Computed values

With HSE06 on r2SCAN+rVV10 geometries, we obtain for an unsupported 6-cation-layer (100) slab cleaved from ferroelectric o-Hf0.5Zr0.5O2 (Pca21) (P ∥ c, alternating Hf/Zr planes, 4 H2O(ads)/26 Å² on each face) (remark: not checked against measurements; some molecules are loosely bound and turn easily; sensitive to the arrangement of H) an electron potential energy in vacuum outside the positive polar surface minus that outside the negative one of -0.29 eV and a ΔIP vs. bare film (bulk VBM reference, mean of both surfaces) of -2.20 eV.